When KEuMo2O8 (P-1) is calculated with DFT-r2SCAN, the F_vib(50 K) is 66 meV per atom, the F_vib(100 K) is 64 meV per atom, the F_vib(200 K) is 52 meV per atom, the F_vib(298 K) is 32 meV per atom, the F_vib(600 K) is -65 meV per atom and the F_vib(1000 K) is -248 meV per atom. When Ga₂Te₅ (gallium telluride) (C2/m) is calculated with r2SCAN+rVV10, the F_vib(50 K) is 20 meV per atom, the F_vib(100 K) is 12 meV per atom, the F_vib(200 K) is -17 meV per atom, the F_vib(298 K) is -57 meV per atom, the F_vib(600 K) is -226 meV per atom and the F_vib(1000 K) is -509 meV per atom. We ran DFT-r2SCAN on Sr6CuRu2O12 (C2/m) and found that its F_vib(50 K) is 53 meV per atom, its F_vib(100 K) is 51 meV per atom, its F_vib(200 K) is 38 meV per atom, its F_vib(298 K) is 17 meV per atom, its F_vib(600 K) is -86 meV per atom and its F_vib(1000 K) is -279 meV per atom. We ran DFT-r2SCAN on ε-Bi₂O₃ and found that its F_vib(50 K) is 50 meV per atom, its F_vib(100 K) is 46 meV per atom, its F_vib(200 K) is 29 meV per atom, its F_vib(298 K) is 3 meV per atom, its F_vib(600 K) is -114 meV per atom and its F_vib(1000 K) is -327 meV per atom.